[MS0] Cd1 Cs1 F6 Ni1 Rb1 in F-43m, #216, AFM, alternating (001) planes (remark: doubtful: it includes the strain energy of another functional's geometry): relative energy E_rel (FM-initialized state taken as zero) = -6.35 meV per Ni atom
[DFT-r2SCAN] Ba3 Ga2 O6 in I4/mmm, #139, at 5 GPa: effective mass of electrons = 0.41 m_0